DFT results

At the r2SCAN+rVV10 level, bis(N,N'-diisopropylacetamidinato)cobalt adsorbed on bare Ru(0001) (1.57 nm² cell) (remark: the adsorbed molecule has a nearly broken bond) shows a closest approach of the molecule's Co to any surface Ru atom of 2.50 angstrom, a closest approach of the molecule's N to any surface Ru atom of 2.10 angstrom, a closest approach of the molecule's C to any surface Ru atom of 2.16 angstrom, a Δd_max(Co–N)/d0 upon adsorption of 66 % and a net QTAIM (Bader) charge of the adsorbed species of -0.77 e.